Computed values

Ti2FeIn, film, in (110) orientation,, thickness t ≈ 8 Å (ordered-cell indices) by GGA-PBEsol => work function Φ 4.45 eV
hexagonal Laves phase MgIr2(10-10) surface, 8.9-Å-thick slab by GGA-PBEsol => work function Φ 4.20 eV
Sc5Ru4Au(110) surface (P4/mmm, No. 123), 4.5-Å-thick slab by r²SCAN => work function Φ 3.35 eV
WCo2Ni(100) surface (I4/mmm, No. 139), 9.0-Å-thick slab by DFT-LDA => work function Φ 5.12 eV
NbVMn2(110) surface (P4/mmm, No. 123), 6.2-Å-thick slab by vdW-DF2 (remark: doubtful) => work function Φ 4.79 eV
HfW2RuO8(010) surface (Cmm2, No. 35), 6.9-Å-thick slab by r2SCAN+rVV10 => work function Φ 4.98 eV
Hf2N(001) surface (Pnnm, No. 58), 9.6-Å-thick slab by HSE => work function Φ 3.13 eV
W4Mo3 (C2/m), (110) surface, 8.6 Å film by HSE => work function Φ 4.57 eV
ordered GaTe0.5Se0.25S0.25, neutral Ga vacancy defect (site 6 of 8) in a sheet, simulation box of 32 atoms by HSE (remark: doubtful) => work function Φ 5.35 eV
La5NS4(11-20) surface (R-3m, No. 166), 7.9-Å-thick slab by r²SCAN => work function Φ 2.02 eV
CaNi2Cu4(101) surface (I4/mmm, No. 139), 3.8-Å-thick slab by r2SCAN+rVV10 => work function Φ 4.82 eV
LaSnSe (I4/mmm), (100) surface, 4.2 Å film by GGA-PBEsol => work function Φ 4.56 eV
Sc2In3(110) surface (P4/m, No. 83), 10.0-Å-thick slab by r2SCAN+SOC => work function Φ 3.47 eV
Sc3Zr(110) surface (P4/mmm, No. 123), 9.0-Å-thick slab by DFT-LDA => work function Φ 2.57 eV
MgYAl4(100) surface (Immm, No. 71), 11.2-Å-thick slab by HSE => work function Φ 4.08 eV
TaZn3(0001) surface (P63/mmc, No. 194), 11.1-Å-thick slab by HSE => work function Φ 4.15 eV